Calculated properties

DFT (PBE) run on hexagonal CuIr₂Os₇ (P6̄m2) finished: shear modulus of elasticity = 196 GPa, modulus of elasticity = 493 GPa
HSE06 hybrid DFT run on Lu(OH)3 (P1) finished: calculated band gap = 6.55 eV
r2SCAN+D4 run on hexagonal Cd₃SbTeSe₃I (P6₃mc) finished: density = 5.52 g/cc, energy relative to competing phases = 38 meV/atom
r2SCAN+rVV10 run on monoclinic RuKS₂ (C2/c) finished: volume per atom = 23.2 Å³ per atom